Computed values

At the ωB97M-V//r2SCAN+rVV10 level, the reaction aniline → NHPh* + H* (by N-H scission, opening one of the surface's Si-Si bonds) on Si(100)-(2×1), with one OH and one H on each dimer, and every OH on the same side of the row (1.18 nm² cell) (remark: not checked against measurements) shows a reaction energy (from the separated reactants to the adsorbed products, with the surface annealed) of -1.01 eV.